Computed values

Q: What does PBEsol give for trigonal Ba5Co5O14 (P-3m1, #164)?
A: The calculated gap between the highest occupied and lowest unoccupied levels is 0.000 eV.

Q: What does HISS give for the (001) surface of K2NiF4-type Ca2SiO4 (I4/mmm) (5.8 Å film)?
A: The calculated electronic band gap is 4.7 eV.

Q: What does HLE17 give for cubic W (Pm-3n, #223)?
A: The N(E) within ~0.4 eV of EF is 0.504 states/eV per atom.

Task: estimate the LDA result for the (110) surface of cubic Mg2Ge (13.5 Å film).
Answer: E_vac − E_VBM 4.0 eV

Task: estimate the N12-SX result for the (11-20) surface of hexagonal Ca2Cu2PAs (P-6m2, #187) (4.1 Å film).
Answer: EA 2.4 eV

Task: estimate the PBEsol result for the (100) surface of orthorhombic BaVN3 (Cmcm, #63) (4.2 Å film).
Answer: mean NN distance 1.735 angstrom, slab thickness between the outermost nuclei 3.592 angstrom and smallest interatomic separation 1.254 angstrom

Task: estimate the PBEsol result for the (101) surface of tetragonal V8Cr (I4/mmm, #139) (8.4 Å film).
Answer: electron work function 3.9 eV

Q: What does PBEsol give for the (010) surface of orthorhombic Ir2NiCu2Al5 (Amm2, #38) (6.3 Å film)?
A: The N(E) within ~0.2 eV of EF is 0.301 states/eV per atom.